Calculations on In₂Te (C2/m) (-4.5% (001) biaxial strain, out-of-plane dimension fixed) with r2SCAN (remark: doubtful) yield an E_strained − E_unstrained of 41.93 meV per atom and a mean in-plane stress σ_∥ (positive = tensile) of -4.782 GPa.

With PET-OMat-S (machine-learned potential), we obtain for Cs2P2SO5 (Imm2) (+2% biaxial strain in the (001) plane) an E_strained − E_unstrained of 1.767 meV per atom and a mean in-plane stress σ_∥ (positive = tensile) of 0.519 GPa.

Calculations on niobium diphosphide (C2/m) (ε_[010] = +3.6%, uniaxial) with MS0 yield an E_strained − E_unstrained of 14.45 meV per atom and a stress along the uniaxial loading direction (positive for tension) of 7.860 GPa.

Calculations on CaZrIr₂ (P4/mmm) (under biaxial strain of -4.5% in the (001) plane) with r2SCAN+SOC yield an E_strained − E_unstrained of 59.43 meV per atom and a mean in-plane stress σ_∥ (positive = tensile) of -10.97 GPa.

Calculations on antiperovskite Sr₃SnO (Pm3̄m) (under biaxial strain of +2.4% in the (001) plane) with HSEsol yield an E_strained − E_unstrained of 11.55 meV per atom and a mean in-plane stress σ_∥ (positive = tensile) of 2.518 GPa.

With MACE-MPA-0 (machine-learned potential), we obtain for Ta2AlCo5 (C222) (+2.4% uniaxial strain along [100], other dimensions held) an E_strained − E_unstrained of 6.785 meV per atom and a stress along the uniaxial loading direction (positive for tension) of 6.950 GPa.

With LDA, we obtain for rock-salt quicklime (shear strain of +5.4% between the [110] and [001] directions) an E_strained − E_unstrained of 9.839 meV per atom and a shear stress τ of 4.414 GPa.

With PET-OMat-S (machine-learned potential), we obtain for In₃Al₂P₅ (I4̄m2) (under biaxial strain of -2% in the (001) plane) an E_strained − E_unstrained of 6.225 meV per atom and a mean in-plane stress σ_∥ (positive = tensile) of -2.105 GPa.

Calculations on ScAlN₂ (P4/mmm) (under biaxial strain of -1.2% in the (001) plane) with PBEsol yield an E_strained − E_unstrained of 4.506 meV per atom and a mean in-plane stress σ_∥ (positive = tensile) of -6.032 GPa.

Calculations on chalcopyrite silver aluminium selenide (ε_[100] = +2%, uniaxial) with r2SCAN yield an E_strained − E_unstrained of 1.118 meV per atom and a stress along the uniaxial loading direction (positive for tension) of 0.744 GPa.

Calculations on cooperite (platinum monosulfide) (under biaxial strain of -0.8% in the (110) plane) with optB86b-vdW yield an E_strained − E_unstrained of 1.020 meV per atom and a mean in-plane stress σ_∥ (positive = tensile) of -1.066 GPa.

With MEAM (force field), we obtain for AuCd-type MoPt (shear strain of +3.6% between the [010] and [001] directions) an E_strained − E_unstrained of 3.058 meV per atom and a shear stress τ of 1.823 GPa.